{"compound": "aqueous species Co(C2H8N2)(OH)(H2O)3²⁺", "system": "octahedral, singlet, ligand bound by 2 amine N; ligand, in any protonation state: ethylenediamine", "method": "ωB97M-V/SMD//B3LYP-D4 with no outer waters", "IAO net charge q(Co) [e]": 1.38, "intrinsic atomic orbital charge on the ethylenediamine ligand [e]": 0.68, "average H2O ligand charge (IAO) [e]": 0.17, "IAO fragment charge of the hydroxido ligand [e]": -0.56, "maximum hydrogen IAO charge [e]": 0.446}
{"compound": "aqueous [Co(NO3)3(H2O)3]⁻", "system": "octahedral, quartet, ligand bound by 3 O; ligand, in any protonation state: nitrate", "method": "ωB97M-V/SMD//B3LYP-D4 with no outer waters", "IAO net charge q(Co) [e]": 1.42, "average NO3 ligand charge (IAO) [e]": -0.84, "average H2O ligand charge (IAO) [e]": 0.04, "maximum hydrogen IAO charge [e]": 0.432, "spin population ρs(Co)": 2.79}